Formula & Space group & Case & Method & Remark & Result \\
\hline
NaH$_{4}$AsO$_{5}$ & P2$_{1}$/m & Si replacing As (Si$_{\mathrm{As}}$), 1 of 4 replaced & DD-RSH-CAM & - & theoretical energy gap between occupied and unoccupied states 7.336 eV; cell spin magnetic moment 1 μB; maximum spin magnetic moment on a single atom 0.770 μB \\
Pd$_{7}$CuP$_{2}$ & I4/mmm & - & PBEsol & - & Hill shear modulus 59.40 GPa; Young's modulus (Voigt–Reuss–Hill average) 161.2 GPa; elastic constant C$_{11}$ 257.1 GPa; elastic constant C$_{12}$ 163.8 GPa; elastic constant C$_{13}$ 145.4 GPa; elastic constant C$_{33}$ 269.3 GPa \\
CsCdN$_{3}$O$_{6}$ & R3 & - & r²SCAN+rVV10 & - & theoretical widest DOS gap near the Fermi level E$_{F}$ 2.760 eV; theoretical energy gap between occupied and unoccupied states 2.760 eV \\
Pd$_{4}$Cu$_{3}$Al$_{2}$(11$\bar{2}$0) slab & P$\bar{3}$m1 & 8.4 Å thin film & PBEsol & - & E$_{vac}$ − E$_{F}$ 4.80 eV \\
Fe$_{5}$Pt$_{4}$Ni(110) slab & Pmmm & 4.3 Å thin film & PBEsol & - & electronic density of states near the Fermi level (within about 0.2 eV) 0.912 states/eV per atom; maximum spin magnetic moment on a single atom 3.184 μB \\
Sc$_{10}$Sn$_{3}$Sb$_{3}$ & P31m & Al replacing Sb (Al$_{\mathrm{Sb}}$), 1 of 9 replaced & mBEEF & - & electronic density of states near the Fermi level (within about 0.4 eV) 0.741 states/eV per atom \\
Li2CuSn2 & - & (001) film, about 10 Å thick, with In for the outermost Li & HSE06 & - & theoretical E$_{gap}$ 0.00 eV \\
MnFe$_{2}$PtNi$_{2}$ & P4mm & - & PET-OMat-S (machine-learned potential) & not the ground state & bulk modulus 169 GPa \\
Sb2STe2 & Pm & - & rVV10 & - & wavenumber of the lowest-lying optical phonon at the Brillouin zone centre (negative if imaginary) 38.13 1/cm \\
Cd$_{2}$ZnS$_{2}$Se & Cm & neutral Cd-on-Zn antisite (Cd$_{\mathrm{Zn}}$) (site 1 of 2), simulation box of 24 atoms & HSE06 & - & theoretical widest DOS gap near the Fermi level E$_{F}$ 1.890 eV; theoretical energy gap between occupied and unoccupied states 1.890 eV \\
Ca3Ni7B2 & C2/m & Ag substituting for Ni (12-fold site), 1 in 21 & N12 & - & electronic density of states near the Fermi level (within about 0.4 eV) 0.396 states/eV per atom \\
RuNiCu$_{2}$ & R3m & - & HSE03 & - & ⟨v$_{F}$⟩ 5.013 10⁵ m/s \\